Simulation summary

Crystal; Symmetry; Case; Functional; Remark; Result
cubic dysprosia; -; C at the O position (C_O); G₀W₀@r²SCAN + r²SCAN relaxation energies; "an unsure finite-size correction; a charge may not be stable; the host's gap may be too narrow; not converged with the cell's size; not checked against measurements; 4f levels left out"; (4+/3+) level relative to the valence band maximum 2.72 eV
B₂H₆ on W(110) precovered with 0.5 ML O in threefold hollow sites, (2×1) cell; -; intact molecule, surface coverage 0.88 nm^-2; r²SCAN+rVV10; at best metastable, as a reacted form is lower in r2SCAN+rVV10; "total Bader charge summed over the adsorbate atoms, net of nuclear charge 0.03 e; work function change upon adsorption -0.44 eV"
HfO₂ (polar orthorhombic, Pca2_1) co-doped with Y on 12.5% and Ce on 6.25% of cation sites, with charge-compensating vacancies on 3.12% of the O sublattice; -; zero external stress, one Hf₂₆Y₄Ce₂O₆₂ SQS supercell, one domain, index 1 for the long axis and 3 for the polar axis, pointing along P relative to fluorite; PBEsol; "not checked against measurements; the polar phase is strongly distorted"; "elastic stiffness constant C44 67 GPa; elastic stiffness constant C55 58 GPa; elastic stiffness constant C66 69 GPa"
NO-covered Mo(110); -; slab cell with a surface area of 1.12 nm²; RPBE//rev-vdW-DF2; -; "adsorption energy per adsorbate averaged over the adlayer, 14.3 per square nanometre, negative if bound -1.85 eV; adsorption energy per adsorbate averaged over the adlayer, 17.8 per square nanometre, negative if bound -1.20 eV"
OH-terminated amorphous Al₂O₃ (7.2 OH nm⁻²); -; "reaction C4H12NOSi* + H2O → C4H13NOSi + OH* at a full inhibitor layer of bis(dimethylamino)dimethylsilane (bound by SiMe2(NMe2)2 + H* → SiC4H12N* + C2H7N; 1.8 per nm²), 1.11 nm² supercell, gas pressure 10 Pa"; transition-state theory on HSE06-D3(BJ)//r²SCAN+rVV10; "r2SCAN+rVV10 missed its lab check on layers' densities and losses; one patch of a glass that a learned potential made; the slab has a lower form"; "activation energy of the reaction from the adsorbed state, from the local Arrhenius slope at 250 °C 1.12 eV; log10 of the rate constant from the adsorbed state in s⁻¹ at 250 °C 2.2; log10 k_r (reverse reaction, k_r in s⁻¹) at 250 °C 12.8; log10 of the reaction probability at 250 °C -8.8"
amorphous InGaZnO₄ cooled from the melt at 270 K/ps; -; "In atom (with a share of the trapped electrons; neighbours O at 2.12, 2.23, 2.38 and 2.51 Å; nearest metal Zn at 2.80 Å; 2.46 Å from the defect) at interstitial H (charge -1; as a hydroxyl; nearest metals Ga at 2.4 Å, In at 2.5 Å, Zn at 2.6 Å, In at 2.7 Å and Zn at 2.7 Å)"; LAK on r²SCAN geometries; "such values missed their lab check, which had only other elements; a learned potential made the glass; it may ionize in a larger cell; metals trap two of the electrons, and in HSE06 such forms are almost never as stable as charge +1; includes a lasting rearrangement of the glass"; "¹¹⁵In C_Q -340 MHz; EFG asymmetry parameter η 0.37"
clean monoclinic ZrO₂(1̄11) surface; -; "O atom (bonded to H and C, and to Zr of the surface; donating an H bond to O) of intact adsorbed acetylacetone (enol), surface coverage 0.75 nm⁻²"; r²SCAN ΔSCF on r²SCAN+rVV10 geometries; "its lab check passed, but had no case like this; at best metastable, as a reacted form is lower"; "O 1s XPS binding energy referred to the vacuum level of the surface before adsorption and calibrated to a single measured peak 537.78 eV; binding energy offset of the oxygen 1s photoemission peak from the substrate's own peak 2.63 eV; ΔBE_initial(O 1s) vs. substrate peak 1.31 eV; core-hole screening contribution to the O 1s BE shift relative to the substrate signal 1.32 eV"
cubic HfN (hafnium nitride); No. 225; random distribution of nitrogen vacancies, N-site fraction 6%, overall site fraction 2.9/100; r²SCAN on PBEsol geometries; -; N(E_F) 0.30 states/(eV atom)
gaseous Zr(NHMe)(OMe)3; -; name: trimethoxo(methylamido)zirconium; r²SCAN-D4//ωB97X-D3(BJ); not checked against measurements; "VIE 7.75 eV; ionization energy (adiabatic) 7.28 eV"
N(CH₃)₂* on Si-terminated PtSi(011) (axis setting b < a < c); -; slab cell with a surface area of 1.58 nm²; rev-vdW-DF2; -; "φ (coverage 0.6 nm⁻²) 4.68 eV; Δq_Bader per adsorbate (mean, negative for electron gain) at 0.6 nm⁻² -0.68 e; φ (coverage 1.9 nm⁻²) 4.14 eV; Δq_Bader per adsorbate (mean, negative for electron gain) at 1.9 nm⁻² -0.70 e; φ (coverage 2.5 nm⁻²) 3.96 eV; Δq_Bader per adsorbate (mean, negative for electron gain) at 2.5 nm⁻² -0.71 e"
gas-phase reaction B(NEt2)3 → B(NEt2)2 + NEt2; -; -; a collision-limit estimate on ωB97M(2)//PBE0-D3(BJ); not checked against measurements; "upper limit of log10 k∞ (k∞ in s⁻¹) at 200 °C -28.3; upper limit of log10 k∞ (k∞ in s⁻¹) at 300 °C -19.5; upper limit of log10 k∞ (k∞ in s⁻¹) at 400 °C -13.3"
the transition state of the gas-phase ligand exchange TaF5 + SiH2Cl2 → TaHF4 + SiHCl2F; -; singlet path; ωB97X-D3(BJ); -; "d(Si–F) of the forming bond 1.82 Å; Mayer bond order (MBO) of the Si–F bond being formed 0.60"